Calculated properties

HSE06 on r2SCAN geometries gives an O atom (bonded to 1 Ga and 2 Zn; 2.72 Å from the defect) at an O vacancy (charge 0; the missing O was bonded to 1 In, 1 Ga and 2 Zn; nearest metals Ga at 1.7 Å, Zn at 1.8 Å, Zn at 2.3 Å, In at 2.4 Å and Zn at 3.2 Å) in amorphous InGaZnO$_4$ (remark: such values missed their lab check; a learned potential made the glass) a NQCC C_Q for ¹⁷O of -4.85 MHz.